Simulation summary

ZrSb in P213
functional: GGA-PBEsol
DOS within ~0.2 eV of E<sub>F</sub>: 0.414 states/eV per atom
G<sub>VRH</sub>: 66.61 GPa
VRH-averaged elastic modulus E: 167.7 GPa
elastic modulus C<sub>11</sub>: 231.8 GPa
elastic modulus C<sub>12</sub>: 57.79 GPa
elastic modulus C<sub>44</sub>: 55.66 GPa

Cu2AlGaSSe3 in P1
functional: r²SCAN
calculated VBM–CBM gap: 1.16 eV

MnCoAl in I4mm, constrained to the MnCoGa lattice
functional: GGA-PBEsol
orbital moment of the most magnetic element: 0.018 Bohr magnetons

Ag<sub>6</sub>AlSn<sub>3</sub> in Cm
functional: GGA-PBEsol
cell volume per atom: 19.3 Å³/atom

Cs<sub>2</sub>TaOBr<sub>5</sub> in I4mm, at a pressure of 6 GPa
functional: HSE
calculated VBM–CBM gap: 2.62 eV

MnCoPd<sub>2</sub>Ge<sub>8</sub> in I4mm
functional: r²SCAN
remark: not the ground state
cell volume per atom: 16.4 Å³/atom

Zr2ScN in P63/mmc
functional: r²SCAN
DOS within ~0.2 eV of E<sub>F</sub>: 0.983 states/eV per atom

Si<sub>2</sub>H<sub>4</sub>O<sub>2</sub>SSe in Pc, at a pressure of 2 GPa
functional: r2SCAN+D3(BJ)
remark: doubtful
average electron effective mass: 1.96 m₀

Ca<sub>2</sub>Ir<sub>2</sub>Al in Immm, +0.75% axial strain in the [001] direction
functional: r²SCAN
first-shell Ir bond distance (max.): 2.603 Å
⟨ε<sub>⊥</sub>⟩: -0.135 %

KSbSeTe in R3m
functional: HSE
remark: doubtful
harmonic average of the effective mass of holes over crystal directions: 1.027 m₀

Cu<sub>4</sub>Co<sub>8</sub>Sn<sub>3</sub>Si in R-3m, at a pressure of 8 GPa
functional: r²SCAN
remark: doubtful
cell volume per atom: 11.9 Å³/atom

La<sub>2</sub>CrAlO<sub>6</sub> in P4/mmm
functional: mTASK
remark: not the ground state
net magnetic moment μ: 0.30 Bohr magnetons per atom